With r2SCAN+rVV10, we obtain for tetragonal (P42/nmc) Hf0.5Zr0.5O2 co-doped with 6.25 at.% Mg and 6.25 at.% W (cation basis) (no applied stress, one SQS realization with cell contents Hf14Zr14Mg2W2O64) (remark: the tetragonal cell is distorted, and is tetragonal only on average) an average AIM (Bader) charge of Mg of 1.77 e, an average AIM (Bader) charge of Hf of 2.73 e, an average AIM (Bader) charge of Zr of 2.69 e, an average AIM (Bader) charge of W of 3.14 e and an average AIM (Bader) charge of O of -1.34 e.
With r2SCAN+rVV10, we obtain for initially bare tetragonal SrTiO3(001), SrO-ended, after replacing 5.0 O per nm² by 2 Cl each (1.21 nm² cell) (remark: a rebuilt layer, which a real surface needn't reach; from a provisional projection) an avg. ICOHP (Sr–O back bonds, intact), before modification, surface Sr binding 4 added Cl of -0.58 eV and a final-state average ICOHP of the unbroken back bonds to O of surface Sr atoms having 4 added Cl neighbors of -0.59 eV.
Calculations on the removal of one surface atom as SiI4(g) on initially clean Si(100)-p(2×2) with buckled dimers after adsorption of 6.8 I atoms per nm² (1.18 nm² slab cell) with rev-vdW-DF2//r2SCAN+rVV10 (remark: not checked against measurements; an upper bound) yield an energy of removal at the most favourable site found, using surface ligands where any are needed of 5.39 eV.
With HSE06 on r2SCAN+rVV10 geometries, we obtain for the polar Pca2₁ phase of HfO2 with 6.25 cat.% Sn ((111)-oriented film at +2% epitaxial strain, biaxial, one Hf30Sn2O64 special quasirandom structure, uniform switching through the t-phase) (remark: the tetragonal structure is distorted) a computed band gap (at the transition state) of 5.8 eV.
Calculations on a Ga atom (neighbours O at 1.93, 1.96, 1.96, 2.01 and 2.23 Å; H at 1.64 Å; nearest metal Ga at 2.90 Å; 1.64 Å from the defect) at interstitial H (charge -1; as H on metal; nearest metals Ga at 1.6 Å, Ga at 2.0 Å, Ga at 2.7 Å, Ga at 2.9 Å and Ga at 2.9 Å) in Ga2O3 (amorphous) with r2SCAN ΔSCF (remark: not checked against measurements; a learned potential made the glass; usually not the lowest form at this charge; without the cell's charged background, about 0.2 eV higher per unit of positive charge) yield a ΔEB(Ga 2p) with respect to the pristine-film Ga average of -0.58 eV.
Calculations on Be on Si's site next to F on C's site in 4H-SiC (P63mc) (in its lowest form at each charge) with DD-r2SCAN (remark: not checked against measurements) yield a transition level ε(+/−) measured from the VBM of 2.12 eV, a pressure coefficient of ε(+1/-1) − EV of 3 meV/GPa and a d(EC − ET)/dp, +1/-1 level of 0 meV/GPa.
With DFT-r2SCAN, we obtain for Ru segregant at the Ta-terminated Ir(111)/WC-type TaN(0001) coincidence interface (solute occupying the most open Ir site, one per 1.02 nm², surface cells matched 16:13, rotated by 13.9°, TaN strained 2.7% and 2.7%) (remark: not checked against measurements; an idealized interface, with no sites tried inside the TaN) a segregation energy relative to a substitutional site in bulk Ir (negative = favorable segregation) of 0.28 eV.
With DFT-r2SCAN, we obtain for the Sn_In–N_O pair in bixbyite diindium trioxide (charge +1, C1 symmetry, local vibrational mode: the only one) (remark: may lie within the host's longitudinal optical band) a proportion of the vibrational mode's kinetic energy localised on the nitrogen of the defect of 0.59, a fractional contribution to the mode kinetic energy from an O atom in the neighbourhood of the defect of 0.17 and a displacement angle θ relative to ⟨110⟩ (defect N) of 15 deg.
With DFT-PBEsol, we obtain for Re diffusion along the (10-12)[1-210] symmetric tilt grain boundary in hcp Ru (remark: the same calculation in r2SCAN missed its lab check) a total activation energy for diffusion along [1-210] of 4.05 eV, a total activation energy for diffusion along [10-1-1] of 4.48 eV, an activation energy in the easiest direction minus the bulk value of -1.55 eV and a minimum Qgb plus segregation energy, relative to lattice diffusion of -1.60 eV.
Calculations on gaseous GaO (name: gallium monoxide) with binary-encounter-Bethe (BEB) theory on G0W0 levels//ωB97X-D3(BJ) (remark: not checked against measurements) yield an electron energy at the ionization cross section maximum of 84 eV.
Calculations on HCl* → Cl* + H*, IrAl(110), Al/Ir-terminated, 7.8 Cl·nm⁻² pre-adsorbed (slab cell with a surface area of 1.02 nm²) with harmonic transition-state theory on rev-vdW-DF2 (remark: this method missed its lab check on clean surfaces' barriers; the layer rearranges into a higher form than its reference, and a lower one may exist; the barrier may be too high, as the path starts above the reactants' lowest state) yield a log10 of the backward rate constant in site⁻¹ s⁻¹ at 300 °C and unit coverages of 6.8.
Calculations on C on Al's site next to Ca on Al's site in alpha-Al2O3 (R-3c) (charge -1, spin 1/2, about C1 symmetry, nucleus: Al with 6 O at 1.83 to 1.97 Å, 2.7 Å from the atom with the most spin) with r2SCAN on HSE06 geometries (remark: the isotropic part lacks core polarization) yield an isotropic hyperfine parameter a for ²⁷Al of 34.2 MHz and a ²⁷Al anisotropic hyperfine constant b (A∥ = a + 2b) of 2.35 MHz.